Simulation summary

| Compound | Case | Functional | Remark | Result |
|---|---|---|---|---|
| InGaZnO4 (amorphous, low density, 5.24 g/cm³) | O atom (bonded to 2 Ga and 1 Zn; 2.99 Å from the defect) at an O vacancy holding two H (charge 0; as two H on metals; the missing O was bonded to 1 In, 1 Ga and 1 Zn; nearest metals Ga at 1.7 Å, Zn at 2.0 Å, In at 2.6 Å, Zn at 3.0 Å and In at 3.6 Å) | r²SCAN | not checked against measurements; a learned potential made the glass; includes a lasting rearrangement of the glass; with the core hole its sign may differ | ΔE_B(O 1s, initial state) with respect to the pristine-film O average -0.16 eV; initial-state O 1s core-level binding energy shift relative to the same atom in the defect-free structure -0.11 eV |
| a-InGaZnO (In:Ga:Zn = 4:1:1) | O atom (bonded to 3 In and 1 Ga; 2.82 Å from the defect) at an O vacancy with one H 3.2 Å away (charge -1; as H on metal; the missing O was bonded to 2 In, 1 Ga and 1 Zn; the metals nearest to the vacant site are Ga at 1.5 Å, In at 1.9 Å, In at 2.1 Å, Ga at 3.7 Å and In at 3.8 Å) | r²SCAN | not checked against measurements; a learned potential made the glass; it may ionize in a larger cell; metals trap two of the electrons, and in HSE06 such forms are almost never as stable as charge +1; includes a lasting rearrangement of the glass; without the cell's charged background, about 0.2 eV higher per unit of positive charge; with the core hole its sign may differ | ΔE_B(O 1s, initial state) with respect to the pristine-film O average 0.23 eV; initial-state O 1s core-level binding energy shift relative to the same atom in the defect-free structure -0.31 eV |
| a-InGaZnO (In:Ga:Zn = 5:1:3) | O atom (bonded to 1 In and 3 Zn; 2.95 Å from the defect) at an O vacancy holding two H (charge +2; as one H on metal and a hydroxyl; the missing O was bonded to 2 In, 1 Ga and 1 Zn; nearest metals In at 2.2 Å, Zn at 2.2 Å, In at 2.3 Å, Ga at 2.3 Å and In at 3.4 Å) | r²SCAN | not checked against measurements; a learned potential made the glass; without the cell's charged background, about 0.2 eV higher per unit of positive charge; with the core hole its sign may differ | ΔE_B(O 1s, initial state) with respect to the pristine-film O average -0.14 eV; initial-state O 1s core-level binding energy shift relative to the same atom in the defect-free structure 0.02 eV |
| amorphous In-Ga oxide (In:Ga = 3:1) | O atom (bonded to 2 In and 1 Ga; 3.63 Å from the defect) at an O vacancy holding one H (charge +1; as H on metal; the missing O was bonded to 4 In; nearest metals In at 2.0 Å, In at 2.2 Å, In at 2.4 Å, In at 2.6 Å and In at 3.3 Å) | r²SCAN | not checked against measurements; a learned potential made the glass; without the cell's charged background, about 0.2 eV higher per unit of positive charge; with the core hole its sign may differ | ΔE_B(O 1s, initial state) with respect to the pristine-film O average 0.01 eV; initial-state O 1s core-level binding energy shift relative to the same atom in the defect-free structure 0.01 eV |
| In-Ga-O in the amorphous phase (In:Ga at. ratio 1:5) | O atom (neighbours Ga at 1.88 Å (which has 5 O), Ga at 1.88 Å (4 O), Ga at 2.06 Å (5 O)), quenched sample no. 5, free of defects | r²SCAN | not checked against measurements; a learned potential made the glass | ΔE_B(O 1s, initial state) with respect to the pristine-film O average -0.13 eV |
| In-Ga-O in the amorphous phase (In:Ga at. ratio 1:1) | O atom (bonded to 3 In and 1 Ga; to 1 In and 2 Ga without the defect; 3.60 Å from the defect) at interstitial H (charge -1; as a hydroxyl; nearest metals Ga at 2.5 Å, In at 2.5 Å, In at 2.7 Å, In at 2.7 Å and In at 2.8 Å) | r²SCAN | not checked against measurements; a learned potential made the glass; it may ionize in a larger cell; metals trap two of the electrons, and in HSE06 such forms are almost never as stable as charge +1; includes a lasting rearrangement of the glass; without the cell's charged background, about 0.2 eV higher per unit of positive charge; with the core hole its sign may differ | ΔE_B(O 1s, initial state) with respect to the pristine-film O average 0.20 eV; initial-state O 1s core-level binding energy shift relative to the same atom in the defect-free structure 0.67 eV |
| Ga-Zn-O in the amorphous phase (Ga:Zn at. ratio 5:1) | O atom (bonded to 3 Ga; 3.54 Å from the defect) at an O vacancy holding one H (charge +1; as H on metal; the missing O was bonded to 3 Ga; nearest metals Ga at 1.8 Å, Ga at 1.8 Å, Ga at 2.0 Å, Zn at 2.9 Å and Ga at 3.0 Å) | r²SCAN | not checked against measurements; a learned potential made the glass; without the cell's charged background, about 0.2 eV higher per unit of positive charge; with the core hole its sign may differ | ΔE_B(O 1s, initial state) with respect to the pristine-film O average -0.34 eV; initial-state O 1s core-level binding energy shift relative to the same atom in the defect-free structure 0.01 eV |
| In-Ga-O in the amorphous phase (In:Ga at. ratio 2:1) | O atom (bonded to 2 In and 1 Ga; 3.47 Å from the defect) at interstitial H (charge -1; as a hydroxyl; nearest metals In at 2.1 Å, In at 2.4 Å, In at 2.4 Å, In at 2.7 Å and In at 2.8 Å) | r²SCAN | not checked against measurements; a learned potential made the glass; the structure isn't a minimum in HSE06; it may ionize in a larger cell; metals trap two of the electrons, and in HSE06 such forms are almost never as stable as charge +1; without the cell's charged background, about 0.2 eV higher per unit of positive charge; with the core hole its sign may differ | ΔE_B(O 1s, initial state) with respect to the pristine-film O average -0.91 eV; initial-state O 1s core-level binding energy shift relative to the same atom in the defect-free structure -0.71 eV |
| Ga-Zn-O in the amorphous phase (Ga:Zn at. ratio 1:2) | O atom (bonded to 3 Ga; 3.48 Å from the defect) at interstitial H (charge -1; as a hydroxyl; nearest metals Zn at 2.4 Å, Zn at 2.4 Å, Zn at 2.4 Å, Zn at 2.7 Å and Ga at 2.9 Å) | r²SCAN | not checked against measurements; a learned potential made the glass; it may ionize in a larger cell; metals trap two of the electrons, and in HSE06 such forms are almost never as stable as charge +1; includes a lasting rearrangement of the glass; without the cell's charged background, about 0.2 eV higher per unit of positive charge; with the core hole its sign may differ | ΔE_B(O 1s, initial state) with respect to the pristine-film O average -0.13 eV; initial-state O 1s core-level binding energy shift relative to the same atom in the defect-free structure 0.06 eV |
| In-Ga-O in the amorphous phase (In:Ga at. ratio 1:2) | O atom (neighbours Ga at 1.86 Å (which has 5 O), Ga at 1.98 Å (4 O), In at 2.07 Å (5 O); 2.44 Å from the defect) at interstitial H (charge -1; as H on metal; nearest metals Ga at 1.6 Å, Ga at 2.0 Å, Ga at 2.9 Å, Ga at 3.0 Å and In at 3.1 Å) | r²SCAN | not checked against measurements; a learned potential made the glass; usually not the lowest form at this charge; without the cell's charged background, about 0.2 eV higher per unit of positive charge; with the core hole its sign may differ | ΔE_B(O 1s, initial state) with respect to the pristine-film O average -0.35 eV; initial-state O 1s core-level binding energy shift relative to the same atom in the defect-free structure -0.65 eV |
| amorphous Ga2O3 | O atom (bonded to 2 Ga; 1.68 Å from the defect) at interstitial H (charge -1; as a hydroxyl; nearest metals Ga at 2.5 Å, Ga at 2.5 Å, Ga at 2.7 Å, Ga at 3.2 Å and Ga at 3.2 Å) | r²SCAN | not checked against measurements; a learned potential made the glass; metals trap two of the electrons; without the cell's charged background, about 0.2 eV higher per unit of positive charge; with the core hole its sign may differ | ΔE_B(O 1s, initial state) with respect to the pristine-film O average -0.66 eV; initial-state O 1s core-level binding energy shift relative to the same atom in the defect-free structure 0.09 eV |
| In-Zn-O in the amorphous phase (In:Zn at. ratio 5:1) | O atom (bonded to 4 In; 1.80 Å from the defect) at an O vacancy holding one H (charge -1; as H on metal; the missing O was bonded to 3 In; nearest metals In at 1.8 Å, In at 2.1 Å, In at 2.4 Å, In at 3.4 Å and In at 3.6 Å) | r²SCAN | not checked against measurements; a learned potential made the glass; it may ionize in a larger cell; metals trap two of the electrons, and in HSE06 such forms are almost never as stable as charge +1; without the cell's charged background, about 0.2 eV higher per unit of positive charge; with the core hole its sign may differ | ΔE_B(O 1s, initial state) with respect to the pristine-film O average 0.02 eV; initial-state O 1s core-level binding energy shift relative to the same atom in the defect-free structure -0.11 eV |